Crystal, Space group, Case, Method, Calculated band gap [eV], experimental value
R8 Ge, R-3, "+2.4% biaxial strain in the (0001) plane, other dimensions held", GGA-PBE, 0.0, -
NiSbTe4, "P2/m, monoclinic", "(010) biaxial strain, ε = -0.8%", SCAN, 0.0, -
AuIn3, P63/mmc, -, PBE+D4, 0.0, -
AlGaSc2O6, "Cm, monoclinic", under uniaxial strain of -1.5% in the [100] direction, GGA-PBEsol, 3.9, -
Mg2F3Cl, "R3m, rhombohedral", at 2 gigapascals, GGA-PBE, 4.2, -
TiSiO4, "P2, monoclinic", "(001) biaxial strain, ε = +3.6%", revTPSS, 3.8, -
ZnMgO2, "P-1, triclinic", -, WC, 1.9, "Mg0.5Zn0.5O (alloy): band gap 4.5 eV (film, metastable solid solution)"
Rb3GaO3, C2/m, -, HSE06@PBE, 4.3, -